First-principles data

We ran r²SCAN+rVV10 on Bi2Se2S [Immm] and found that its single-crystal elastic constant C11 is 92.4 GPa, its single-crystal elastic constant C12 is 11.3 GPa, its single-crystal elastic constant C13 is 18.5 GPa, its single-crystal elastic constant C22 is 148 GPa, its single-crystal elastic constant C23 is 12.8 GPa and its single-crystal elastic constant C33 is 36.4 GPa.
When CrVO₃ [C2] is calculated with HSE06 hybrid DFT, the calculated smallest direct band-gap energy Eg,dir is 2.88 eV.
We ran r2SCAN meta-GGA on Ba₆Gd₂W₃O₁₈ [R3̄m] and found that its average Ba Bader charge is 1.61 e, its average Gd Bader charge is 2.11 e, its average W Bader charge is 3.12 e and its average O Bader charge is -1.29 e.
When C16H14N4O2S [P-1] is calculated with r²SCAN + SOC, the spin splitting of the valence band is 0.00 meV, the α (VB spin splitting) is 0.00 eV Å, the conduction-electron spin splitting is 0.00 meV and the k-linear conduction-band spin-splitting coefficient is 0.00 eV Å.
When CaAlPO [Pmc2₁] is calculated with r2SCAN meta-GGA, the average electron effective mass is 0.33 m_e.
We ran r2SCAN meta-GGA on Sc₂Ir₅B₄ [Fmmm] and found that its ε2 at 0.5 eV excluding the intraband (Drude) term is 15, its ε2 at 0.75 eV excluding the intraband (Drude) term is 12, its ε2 at 1 eV excluding the intraband (Drude) term is 25, its ε2 at 1.25 eV excluding the intraband (Drude) term is 21, its ε2 at 1.5 eV excluding the intraband (Drude) term is 19 and its ε2 at 2 eV excluding the intraband (Drude) term is 26.
When La3Sn2Ge2 [Immm] is calculated with r2SCAN meta-GGA, the ρλ product along the least favorable axis is 50.0 ×10⁻¹⁶ Ω m².
When ZrTaC [P3m1] is calculated with r2SCAN meta-GGA, the total spin magnetization with SOC is 0.57 μB per formula unit.